Computed values

Ba3Hf2SnO9 (P4/mmm), N substitutional on O (NO) (site 2 of 4), 11.1% N doping
functional: PBE
net spin moment of the cell: 1 μB
largest spin moment on one atom: 0.908 μB

ordered AlP0.375As0.625 (Cm), neutral Al vacancy defect (VAl) (site 1 of 8), supercell of 32 atoms
functional: PBE+D3(BJ)
remark: doubtful: the moment doesn't fit the electron count, so bands are partly filled on this k-mesh
net spin moment of the cell: 1.115 μB
largest spin moment on one atom: 0.219 μB

ordered AlP0.75As0.25 (R3m), neutral P vacancy defect (VP) (site 1 of 3), supercell of 32 atoms
functional: HSEsol
remark: doubtful
net spin moment of the cell: 0.250 μB
largest spin moment on one atom: 0.019 μB

NiS2O8 (R3), Cl substitutional on O (ClO) (site 4 of 8), substituted fraction x = 1/24
functional: PBEsol+U
net spin moment of the cell: 1 μB
largest spin moment on one atom: 1.407 μB

PbSnF4 (C2221), Al substituting for Sn, 1 in 4
functional: PBEsol
remark: doubtful: the moment doesn't fit the electron count, so bands are partly filled on this k-mesh
net spin moment of the cell: 0.704 μB
largest spin moment on one atom: 0.034 μB

sulvanite Cu3NbS4, neutral Nb-on-Cu antisite (NbCu), supercell of 32 atoms
functional: PBE
net spin moment of the cell: 1.948 μB
largest spin moment on one atom: 0.954 μB

GeSi2O6 (C2), Al substitutional on Ge (AlGe), 16.7% Al doping
functional: PBE
net spin moment of the cell: 1 μB
largest spin moment on one atom: 0.152 μB

ordered InTe0.25Se0.25S0.5 (P3m1), Cl substitutional on S (ClS) (site 2 of 2), substituted fraction x = 1/8
functional: PBE+D3(BJ)
remark: doubtful
net spin moment of the cell: 0.112 μB
largest spin moment on one atom: 0.008 μB

cubic BaZrO3 (Pm-3m), neutral native Ba interstitial (Ba_{i}), supercell of 40 atoms
functional: revTPSS
remark: doubtful
net spin moment of the cell: 0.222 μB
largest spin moment on one atom: 0.058 μB

YInScAlO6 (R3), Zn substituting for Al, 1 in 4
functional: r2SCAN+D3(BJ)
net spin moment of the cell: 1 μB
largest spin moment on one atom: 0.136 μB

GaAl5N6 (P31m), Si substitutional on N (SiN) (site 2 of 3), substituted fraction x = 1/18
functional: r2SCAN
net spin moment of the cell: 0.999 μB
largest spin moment on one atom: 0.220 μB

LaYNb2O8 (C2), Zr substituting for Nb (site 2 of 2), 25% Zr
functional: r2SCAN
net spin moment of the cell: 1 μB
largest spin moment on one atom: 0.239 μB

ordered Sn0.25Si0.75O2 (Cmmm), N substitutional on O (NO) (next to 2 Si and 1 Sn), 6.25% N doping
functional: PBE+D3
net spin moment of the cell: 1 μB
largest spin moment on one atom: 0.841 μB

YScIn2N4 (Pm), C substitutional on N (CN) (site 5 of 8), 6.25% C doping
functional: r2SCAN
net spin moment of the cell: 1 μB
largest spin moment on one atom: 0.264 μB

cubic CdTe, neutral Cd-on-Te antisite (CdTe), supercell of 32 atoms
functional: r2SCAN
remark: doubtful
net spin moment of the cell: 2 μB

ordered Ta1.5Nb0.5O5 (Pm), N substitutional on O (NO) (site 8 of 10), 5% N doping
functional: PBE
net spin moment of the cell: 1 μB
largest spin moment on one atom: 0.473 μB

BaHgGeSe4 (Ama2), B substitutional on Ge (BGe), substituted fraction x = 1/4
functional: PBE+D3(BJ)
net spin moment of the cell: 1 μB
largest spin moment on one atom: 0.387 μB

spinel CdCr2O4 (Fd-3m), Ga substituting for Cd, 1 in 4
functional: r2SCAN
net spin moment of the cell: 24.96 μB
largest spin moment on one atom: 3.013 μB

Ge2Sb2Te5 (Cm), neutral Sb-on-Te antisite (SbTe) (site 2 of 5), supercell of 36 atoms
functional: PBEsol0
remark: doubtful
net spin moment of the cell: 1 μB

spinel Zn2SnO4, neutral Zn vacancy defect (VZn), supercell of 28 atoms
functional: r2SCAN
net spin moment of the cell: 2 μB
largest spin moment on one atom: 0.177 μB

beta-Ga2Se3, neutral Ga vacancy defect (VGa) (site 2 of 2), supercell of 30 atoms
functional: r2SCAN
net spin moment of the cell: 0.999 μB
largest spin moment on one atom: 0.239 μB

GeSi2N4 (I-42d), neutral Si vacancy defect (VSi), supercell of 28 atoms
functional: PBE+D3(BJ)
net spin moment of the cell: 4 μB
largest spin moment on one atom: 0.457 μB

ordered In0.2Ga0.6Al0.2P (R3m), neutral Ga vacancy defect (VGa) (site 1 of 3), supercell of 40 atoms
functional: r2SCAN
remark: doubtful: the moment doesn't fit the electron count, so bands are partly filled on this k-mesh
net spin moment of the cell: 1.178 μB
largest spin moment on one atom: 0.336 μB

ordered NaMnAs0.5Sb0.5 (P4mm), neutral Mn vacancy defect (VMn), supercell of 24 atoms
functional: PBEsol
remark: doubtful: the moment doesn't fit the electron count, so bands are partly filled on this k-mesh
net spin moment of the cell: 3.172 μB
largest spin moment on one atom: 3.379 μB

Pb2FeNbO6 (Pmm2), N substitutional on O (NO) (next to 2 Nb), 8.33% N doping
functional: PBEsol+U
remark: not the ground state; doubtful: the moment doesn't fit the electron count, so bands are partly filled on this k-mesh
net spin moment of the cell: 9.339 μB
largest spin moment on one atom: 4.103 μB

Y2Sc3N5 (I4/mmm), O substitutional on N (ON) (next to 6 Sc), 20% O doping
functional: PBEsol
remark: doubtful
net spin moment of the cell: 0.083 μB
largest spin moment on one atom: 0.049 μB

Ga2Al3P2As3 (Cm), neutral As vacancy (site 2 of 3), 30-atom cell
functional: PBE
net spin moment of the cell: 0.998 μB
largest spin moment on one atom: 0.196 μB

WMoS2Se2 (P3m1), Fe substituting for Mo, 1 in 4
functional: LDA
net spin moment of the cell: 2 μB
largest spin moment on one atom: 1.743 μB

type-VIII clathrate Si, P at a substitutional site (PSi) (site 2 of 4), 2.17% P doping
functional: PBEsol
remark: doubtful: the moment doesn't fit the electron count, so bands are partly filled on this k-mesh
net spin moment of the cell: 0.756 μB
largest spin moment on one atom: 0.007 μB

beta-GaAlO3, Pb substitutional on Ga (PbGa), 16.7% Pb doping
functional: vdW-DF-cx
net spin moment of the cell: 0.903 μB
largest spin moment on one atom: 0.223 μB

Cd2HgF6 (P-3m1), Cu substitutional on Cd (CuCd), substituted fraction x = 1/8
functional: PBEsol
net spin moment of the cell: 1 μB
largest spin moment on one atom: 0.715 μB

LiMnPO4 (I-4), Cu substitutional on Mn (CuMn), substituted fraction x = 1/5
functional: PBEsol
remark: doubtful: the moment doesn't fit the electron count, so bands are partly filled on this k-mesh
net spin moment of the cell: 19.49 μB
largest spin moment on one atom: 3.835 μB